When tetragonal Zn5OTe4 (#82) is calculated with DFT-PBEsol, the calculated E_gap is 0.56 eV.
When triclinic ordered Ta1.5Nb0.5Ru (#1) is calculated with DFT-HSE06, the calculated E_gap is 0.00 eV.
When orthorhombic CsPo (#55) is calculated with DFT-PBEsol, the VRH shear modulus G is 8.26 GPa, the isotropic Young's modulus in the Voigt–Reuss–Hill (VRH) scheme is 20.61 GPa, the Poisson's ratio (Hill) is 0.247, the aggregate compressional wave velocity V_P is 1.967 km/s and the isotropic aggregate V_S is 1.141 km/s.
We ran DFT-PBEsol on monoclinic CaGaP2O8 (#12) and found that its formation energy from the elements is -2.34 eV/atom.
When tetragonal ScCr2Ge2 (#139) is calculated with DFT-PBEsol, the near-Fermi-level density of states (DOS, window half-width ≈ 0.2 eV) is 0.513 states/eV per atom and the largest local magnetic moment (spin contribution) is 1.782 μB.
When triclinic ordered NaAlAs0.75P0.25 (#1) is calculated with EV93, the electron effective mass m* is 0.35 m₀.
We ran DFT-r2SCAN on cubic Cs3PoF (#221) and found that its compression modulus is 17 GPa.
When LiBa4TaNb2O12 (I4/mmm) is calculated with evGW@r2SCAN, the calculated E_gap is 4.72 eV.
We ran DFT-PBEsol on a freestanding sheet of aluminum monoselenide and found that its IP is 5.90 eV.
We ran AM05 on tetragonal RbBe4As3 (#123) and found that its frequency of the lowest Γ-point optical mode (negative values denote imaginary frequencies) is 59.57 1/cm.
We ran DFT-HSE06 on monoclinic BeCdHgSe3 (#8) and found that its calculated minimum direct band gap is 1.475 eV.
When orthorhombic Cu2CoI4 (#42) (under biaxial strain of +2.25% in the (001) plane) is calculated with DFT-PBEsol, the magnetization M is 0.00 Bohr magnetons per atom.